Calculated properties

Within RPBE, BaSr2O3 (P-3m1) is found to have a mean electron effective mass of 0.54 m_e. Within PBE+D3, monoclinic Mg5ZnO6 (No. 12) ((001) in-plane biaxial strain of +1.2%) is found to have a mean electron effective mass of 0.32 m_e. Within r2SCAN+D3(BJ), tetragonal CsPbIBr2 (No. 123) is found to have a mean electron effective mass of 0.18 m_e. tetragonal YNbO4 (No. 115) was studied in DFT (PBEsol) (remark: doubtful), where its mean electron effective mass equals 0.60 m_e. monoclinic GaAl4BN6 (No. 8) (at p = 9 GPa) was studied in PBE+D3, where its mean electron effective mass equals 0.38 m_e. Within vdW-DF, CdSiO3 (C2/m) (on the lattice of HgSiO3) is found to have a mean electron effective mass of 0.35 m_e. Within DFT (PBE), Cd3Mg5S8 (P3m1) is found to have a mean electron effective mass of 0.24 m_e. BaCaTi2O6 (P4/mmm) (+1.6% uniaxial strain along [110]) was studied in DFT (PBE), where its mean electron effective mass equals 0.60 m_e. Within DFT (PBEsol), hexagonal In2GaAlO6 (No. 187) ((0001) in-plane biaxial strain of -2.25%) is found to have a mean electron effective mass of 0.25 m_e. CdZnW2O8 (P2) was studied in mBJ, where its mean electron effective mass equals 2.89 m_e. tetragonal HfGeSi2O8 (No. 119) was studied in DFT (PBE), where its mean electron effective mass equals 0.38 m_e. α-cristobalite SiO2 (No. 92) was studied in DFT-LDA, where its mean electron effective mass equals 0.52 m_e. As measured, SiO2 (amorphous) has an electron mass of 0.5 m_e (film, tunnelling effective mass, thermally grown thin oxide, Fowler-Nordheim tunnelling).